TaBiPb2O6 (C2/m), -3% equibiaxial strain in (100) by HSE06@PBE → calculated band gap 2.76 eV
GaCr2VB4 (Pmmm) by SevenNet-l3i5 (machine-learned potential) (remark: without LO-TO splitting) → top optical phonon 899 cm⁻¹
Ga2InS3 (C2/m) by r2SCAN+D3(BJ) → hole mass (harmonic mean over directions) 1.312 m_e
C3H9ClSi (P2_1/m), +2% equibiaxial strain in (100) by r2SCAN+D3(BJ) → mean electron mass 0.54 electron masses